DFT results

Task: estimate the r2SCAN result for the titanium-nitrogen pair (Ti_{Hf}–N_{O}) in monoclinic hafnia [P2₁/c] (charge +2, at a 3-fold site of O, C1 symmetry).
Answer: N-O bond distance at the defect site 1.380 Å and total spin moment m_spin 1 μB

Task: estimate the r2SCAN+rVV10 result for the polar Pca2₁ phase of Hf₀.₅Zr₀.₅O₂ with 3.12 cat.% Ca and compensating vacancies on 1.56% of O sites ((111) film at +1% biaxial strain, one quasi-random Zr16Hf15CaO63 cell, single domain, axis 1 the long one and 3 along the polarization as counted from fluorite) (remark: not checked against measurements).
Answer: C11 345 GPa, C22 381 GPa, C33 380 GPa, C23 123 GPa, C13 105 GPa and C12 134 GPa

Q: What does LAK on r2SCAN geometries give for an In atom (neighbours O at 2.08, 2.09, 2.13, 2.24, 2.38 and 2.64 Å; nearest metal Zn at 2.85 Å; 5.76 Å from the defect) at an O vacancy holding one H (charge 0; as H on metal; the missing O was bonded to 1 In, 1 Ga and 1 Zn; nearest metals Ga at 1.9 Å, Zn at 2.3 Å, In at 2.3 Å, Zn at 2.7 Å and In at 3.2 Å) in amorphous InGaZnO4 of low density (5.24 g/cm³) (remark: not checked against measurements; a learned potential made the glass; it may ionize in a larger cell; the isotropic part lacks core polarization; this form is never the stable one in HSE06)?
A: The isotropic hyperfine constant A_iso of ¹¹⁵In is 53.3 MHz, the smallest-magnitude principal value of the ¹¹⁵In hyperfine tensor is 52.7 MHz, the ¹¹⁵In hyperfine interaction along the principal axis of second-strongest coupling is 52.8 MHz and the principal ¹¹⁵In hyperfine coupling constant of greatest magnitude is 54.4 MHz.

Q: What does LDA give for α-PbO2-type TiO2 with 2 Ga for Ti and 2 Ta for Ti in 8 formula units (lowest arrangement found, stress-free) (remark: the same calculation in r2SCAN+rVV10 missed its lab check; these methods wrongly put other TiO2 phases below rutile; the α-PbO2-type cell's phonons weren't tested)?
A: The relative phase energy E − E(rutile) is -60.5 meV per formula unit.

Q: What does r2SCAN give for substitutional W on the Al site at the Σ3 (112)[11̄0] symmetric tilt grain boundary of CsCl-type IrAl (substituting on the most open Al site, one solute atom per 0.88 nm²) (remark: not checked against measurements)?
A: The impurity segregation energy with respect to a substitutional lattice site in bulk IrAl (negative if bound) is -1.53 eV.

Q: What does r2SCAN give for polar orthorhombic (Pca21) Hf0.5Zr0.5O2 with Gd on 12.5% of the cation sites and Nb on 12.5% of the cation sites (stress-free, one quasi-random Hf12Zr12Gd4Nb4O64 cell, uniform polarization reversal through the tetragonal structure) (remark: not checked against measurements)?
A: The ferroelectric switching barrier is 25.2 meV per formula unit, the ΔE between final and initial polarization states, E_final − E_initial, with dopants kept on their original sites is -5.9 meV per formula unit and the c-axis spontaneous polarization, half the polarization change on switching is 49.4 μC/cm2.

Q: What does ωB97M-V//ωB97X-D3(BJ) give for the gas-phase dissociative ionization e⁻ + SnH3(OSiMe3) → SnH2(OSiMe3) + H⁺ + 2 e⁻ (remark: not checked against measurements)?
A: The thermodynamic threshold energy at 0 K is 16.60 eV.

Q: What does PBE0-D3(BJ)//ωB97X-D3(BJ) give for the gas-phase dissociative electron attachment e⁻ + PMe2(NCO) → PMe2 + NCO⁻ (remark: not checked against measurements)?
A: The thermodynamic threshold energy at 0 K is 0.42 eV.